DFT results

formula	system	theory	result
gaseous Sn(hmds)(OH)	name: (bis(trimethylsilyl)amido)(hydroxo)tin	ωB97X-D3(BJ)	Sn-N distance 2.031 Å; Sn-O distance 1.996 Å; N-Sn-O angle 95 degrees
gas-phase formation of Sn(CH3)2(NH2)2 and CH4 from Sn(CH3)3(NH2) and NH3 by protonolysis	-	ωB97X-D3(BJ)	Sn-N distance (new bond in the first product) 2.03 Å; Sn-N Mayer bond order (new bond in the first product) 0.95; Hirshfeld charge on the Sn in the first product 0.60 e; H-C distance (new bond in the second product) 1.10 Å; H-C Mayer bond order (new bond in the second product) 1.00
product complex of the gas-phase ligand exchange Sn(N(CH3)2)4 + BH3 → SnH(N(CH3)2)3 + BH2N(CH3)2	multiplicity = 1	ωB97X-D3(BJ)	Sn-N distance (bond that the reaction breaks) 2.35 Å; Sn-N Mayer bond order (bond that the reaction breaks) 0.38; B-H distance (bond that the reaction breaks) 3.47 Å; B-H Mayer bond order (bond that the reaction breaks) 0.00; Sn-H distance (bond that the reaction forms) 1.71 Å; Sn-H Mayer bond order (bond that the reaction forms) 0.95